amorphous SiO2 surface with an OH density of 4.1 nm⁻², etch step (*O)2Si(OH)2 + HF(g) + H2O(g) → (*O)SiF(OH)2 + *OH + H2O(g) (HF breaking the Si-O back bond, with H2O as the proton's relay), one Si at the site coordinated before the step to O at 1.60, 1.63, 1.64 and 1.64 Å, 1.45 nm² simulation cell; ωB97M-V//r²SCAN+rVV10 with a CCSD(T) cluster correction (remark: not checked against measurements; a better way to the gas may need less; one patch of a glass that a learned potential made; one site of one small amorphous model; the surface is metastable, as it has a lower form); desorption energy (E_des) of the gas-phase product: 0.60 eV
β-Si3N4(0001) with a mixed termination of 6.0 OH nm⁻² and 6.0 NH nm⁻², etch step (*N)2(*NH)Si(OH) + HF(g) + HF(g) → (*N)(*NH)SiF(OH) + *NH + HF(g) (HF breaking the Si-N back bond (to *N), with a second HF as the proton's relay), simulation box with 1.50 nm² in-plane area; HSE06-D3(BJ)//r²SCAN+rVV10 (remark: not checked against measurements; a better way to the gas may need less; the surface is metastable, as it has a lower form); desorption energy of the gas-phase product: 0.53 eV